{"formula": "hexagonal molybdenum diarsenide (MoAs2)", "sg": "P-6m2", "case": "on the lattice of CrAs2", "xc": "HSE06", "lowest zone-center optical phonon frequency (negative if imaginary) [1/cm]": 198.5}
{"formula": "tetragonal BaAuPb3", "sg": "I4mm", "xc": "PET-OMat-S (machine-learned potential)", "remark": "doubtful: it relaxed to a cell whose proportions differ from the given one's by over 8%", "lowest zone-center optical phonon frequency (negative if imaginary) [1/cm]": 16.69}
{"formula": "trigonal SrGeV2O8", "sg": "P-3", "xc": "r2SCAN", "lowest zone-center optical phonon frequency (negative if imaginary) [1/cm]": 42.32, "mean high-frequency relative permittivity": 3.692, "direction-averaged n(0)": 1.921, "birefringence (ne − no)": -0.066}
{"formula": "AgHg2GaS4", "sg": "I-42m", "case": "+1% biaxial strain in the (001) plane", "xc": "LDA", "lowest zone-center optical phonon frequency (negative if imaginary) [1/cm]": 28.07}